DFT results

compound  symmetry  system  method  result
orthorhombic PdSe2  Pbca  (100) surface, 15.8 Å film  DFT (PBE)  mean nearest-neighbour (NN) spacing 2.484 angstrom; film thickness measured between the outermost atomic centers 14.13 angstrom; minimum interatomic distance 2.407 angstrom
Zn2CdHgSe4  P-42m  -  DFT (PBE)  bulk modulus B0 50 GPa
InAlGa2As2Sb2  Pm  -  PET-OMAD-S (machine-learned potential)  mean atomic volume 27.0 Å³ per atom
silver monochloride  Immm  +3% biaxial strain in the (110) plane  DFT (PBE)  a-axis length 3.798 angstrom; lattice constant b 4.083 angstrom; c lattice constant 5.774 angstrom